monoclinic Ti5N2 (space group C2/c, no. 15) by DFT (r2SCAN) -> shear modulus G 97 GPa, Young's modulus 247 GPa
hexagonal Pd2BiTe2 (space group P6_3/mmc, no. 194) by r2SCAN+rVV10 -> shear modulus G 22 GPa, Young's modulus 59 GPa
hexagonal Ti4SiC3 (space group P6_3/mmc, no. 194), treated as non-magnetic by DFT (r2SCAN) -> shear modulus G 162 GPa, Young's modulus 384 GPa
BiIn2Te4 (space group I4/m) by r2SCAN+rVV10 -> shear modulus G 14 GPa, Young's modulus 33 GPa